Calculated properties

## trigonal Pt3TeSe5 (#157)
HSE06 hybrid DFT results
calculated bandgap energy: 0.00 eV

## Si5C3 (P-43m)
DFT (PBEsol) results
V/N: 12.5 Å3/atom